Calculated properties

Calculations on CdAlAsSe in R3m with r2SCAN yield a static k value of 10.3.

With r2SCAN+D3(BJ), we obtain for PtSnTe3S in P3m1 (+1% uniaxial strain along [11-20]) a density of states within about 0.2 eV of the Fermi energy of 0.344 states/eV per atom, an E_strain of 0.311 meV per atom and an axial stress under uniaxial loading (tensile positive) of 0.513 GPa.

With PBEsol, we obtain for AlAsGeSe in P3m1 (at the lattice parameters of AlAsSiSe) a calculated lowest direct band-gap energy E_dir of 1.311 eV.

Calculations on InGa₂P₂Sb in Imm2 with B3LYP yield a calculated energy gap of 0.73 eV.

Calculations on ordered KTa₀.₅Nb₂.₅O₈ in P1 with HSE06 yield a calculated lowest direct band-gap energy E_dir of 4.468 eV.

Calculations on BaSr₂O₃ in P3̄m1 with LDA (VWN) (remark: doubtful) yield an orientationally averaged effective hole mass (harmonic average) of 1.191 mₑ.

Calculations on CN in Pnnm (-0.5% isotropic strain within the (010) plane) with PET-OMAD-S (machine-learned potential) yield an atomic volume of 6.1 Å³/atom.

With BEEF-vdW, we obtain for AgSbSn in I4mm a density of states within about 0.2 eV of the Fermi energy of 0.465 states/eV per atom.

With AM05, we obtain for Sc2S3 in R-3c a calculated energy gap of 1.49 eV. Measurements on Sc2S3 (Fddd) find a band gap of 2.78 eV.

With PET-OMat-S (machine-learned potential), we obtain for Li3RhO4 in Cmmm (-1% biaxial strain in the (010) plane) a maximum zone-centre phonon frequency ω_max of the modelled cell of 627.6 cm-1, an E_strain of 0.825 meV per atom and an average of the two in-plane principal stresses (tension taken as positive) of -1.480 GPa.

Calculations on NbZr₃Ga₂ in Fmm2 with HSE12 yield a calculated energy gap of 0.00 eV.

Calculations on AuScO₂ in R3̄m with r2SCAN yield a ΔHf of -2.44 eV per atom.

Calculations on ordered HgBe₂S₁.₅Se₁.₅ in P3m1 with vdW-DF3-opt2 yield a ΔHf of -0.64 eV per atom.

Calculations on AgNiCu₂ in Pmm2 with PET-OMat-S (machine-learned potential) (remark: without LO-TO splitting) yield a top zone-centre optical mode of 243 cm-1.

With PET-OMat-S (machine-learned potential), we obtain for ordered Ga₀.₅Al₀.₅P₀.₂₅As₀.₇₅ in Fmm2 (-0.75% isotropic strain within the (001) plane) an E_strain of 0.839 meV per atom and an average of the two in-plane principal stresses (tension taken as positive) of -0.809 GPa.

Calculations on ScPt₂In in P4/mmm with optB88-vdW yield a density of states within about 0.2 eV of the Fermi energy of 0.500 states/eV per atom.

Calculations on ordered ZnS₀.₂Se₀.₄Te₀.₄ in R3m with PBEsol yield a ΔHf of -0.55 eV per atom.

Calculations on Rb₂KCl₃ in P3̄m1 with PBEsol yield a me* of 0.42 mₑ.

Calculations on Hg₂MnZnS₂Se₂ in P1 (+3% isotropic strain within the (001) plane) with GW (G0W0 from r2SCAN) yield a calculated energy gap of 0.98 eV.

With HSE06, we obtain for CSi3 in P-3m1 a density of states within about 0.2 eV of the Fermi energy of 0.124 states/eV per atom.

Calculations on ordered Cd₀.₂₅Hg₀.₂₅Zn₀.₅Se₀.₇₅Te₀.₂₅ in P1 with PBE0 yield a speed of sound (shear waves, polycrystal) of 1.863 km s⁻¹ and a θD from the mean sound velocity of 206.3 K.

With LDA, we obtain for PtCu in P4/mmm a density of states within about 0.2 eV of the Fermi energy of 0.973 states/eV per atom and a mean magnitude of the group velocity on the Fermi surface of 3.854 10⁵ m/s.

Calculations on ordered Si₀.₂₅Ge₀.₇₅ in R3m (+1.5% isotropic strain within the (0001) plane) with r2SCAN yield a lowest q = 0 optical phonon frequency ν_opt (minus sign if imaginary) of 58.85 cm-1.

With PET-OMat-S+D3(BJ) (machine-learned potential), we obtain for TeAsBr in P3m1 a lowest q = 0 optical phonon frequency ν_opt (minus sign if imaginary) of 77.87 cm-1, an orientation-averaged phonon thermal conductivity at 300 K of 2.844 W m⁻¹ K⁻¹, a 300 K lattice thermal conductivity (LTC) transverse to the c axis of 3.902 W m⁻¹ K⁻¹, a lattice thermal conductivity κL along c at 300 K of 0.729 W m⁻¹ K⁻¹ and an isotropic average of the lattice thermal conductivity tensor at 300 K in the absence of isotopic disorder of 2.864 W m⁻¹ K⁻¹.